{"formula": "skutterudite iridium triantimonide", "case": "-2.4% strain applied along the [111] axis", "xc": "SevenNet-0 (machine-learned potential)", "energy relative to the unstrained cell [meV/atom]": 2.455, "uniaxial stress, positive in tension [GPa]": -1.258}